| crystal | space group | system | theory | remark | result |
|---|---|---|---|---|---|
| monoclinic ordered Hf$_{0.5}$Zr$_{0.5}$O$_{2}$ | P2$_{1}$ | silicon-on-oxygen substitution (SiO), ordered alloy, 2a site coordinated by 2 Zr, 1 Hf and 1 O at an average distance of 2.21 Å | G₀W₀@r2SCAN + r2SCAN relaxation energies | a charge may not be stable; the host's gap may be too narrow; not converged with the cell's size; not checked against measurements | (+2/+1) double donor level above the valence band 4.00 eV; (+1/0) donor level above the valence band 3.99 eV |
| isolated Be⁰–Sn⁰ atom pair | - | ΔE = E$_{pair}$ − ΣE_atom, lowest electronic state identified | scalar-relativistic PBE0 | not checked against measurements | interatomic potential at 0.9 Å 64.92 eV; interatomic potential at 1 Å 42.85 eV; interatomic potential at 1.1 Å 29.05 eV; interatomic potential at 1.2 Å 20.01 eV; interatomic potential at 1.3 Å 13.83 eV; interatomic potential at 1.4 Å 9.493 eV |
| anatase O$_{2}$Ti | I4$_{1}$/amd | titanium vacancy (VTi), charge -4, atom: O with 2 Ti at 1.79 to 1.80 Å, 2.3 Å from the defect | r2SCAN ΔSCF | such values missed their lab check | change in oxygen 1s binding energy from its perfect-crystal value -0.85 eV; O 1s initial-state CLS vs. defect-free bulk -0.82 eV; final-state relaxation contribution to the O 1s BE shift from the perfect-lattice value -0.03 eV |
| gaseous TiCl(OH)3 | - | name: chlorotrihydroxotitanium | B2GP-PLYP-D3(BJ)//ωB97X-D3(BJ) | not checked against measurements | IE_v 10.99 eV; first adiabatic ionization energy 10.49 eV; electron affinity (vertical) -0.03 eV; adiabatic electron affinity (AEA) 1.03 eV; vertical detachment energy of the anion 1.79 eV |